Q: What does transition-state theory on HSE06-D3(BJ)//r2SCAN+rVV10 give for the reaction O-Mg(C5H5)* + H2O → O-Mg(OH)* + CpH (co-reactant's ligand exchange; following O-H* + MgCp2 → O-Mg(C5H5)* + CpH; the grafted Mg is bonded to one O and one OH of the surface) on OH-covered a-InGaZnO4 with 6.9 OH nm⁻² (in-plane supercell area 1.16 nm²) (remark: r2SCAN+rVV10 missed its lab check on barriers; one patch of a glass that a learned potential made; the products lie above the transition state)?
A: The log10 of the rate of crossing the barrier in s⁻¹ (from the gas at 1 Torr, per free site, 200 °C) is 4.3, the log10 of the rate of crossing the barrier in s⁻¹ (from the gas at 1 Torr, per free site, 300 °C) is 3.9, the log10 of the rate of crossing the barrier in s⁻¹ (from the gas at 1 Torr, per free site, 400 °C) is 3.6, the log10 of the rate constant of crossing the barrier in s⁻¹ (from the adsorbed state, 100 °C) is 4.6, the log10 of the rate constant of crossing the barrier in s⁻¹ (from the adsorbed state, 200 °C) is 6.4 and the log10 of the rate constant of crossing the barrier in s⁻¹ (from the adsorbed state, 300 °C) is 7.6.

Task: estimate the PBE0-D3(BJ)//ωB97X-D3(BJ) result for dissociative electron attachment to gas-phase TaO2I yielding O⁻ and TaOI (remark: not checked against measurements; a ground state's spin is unsure).
Answer: thermochemical threshold energy at 0 K 5.45 eV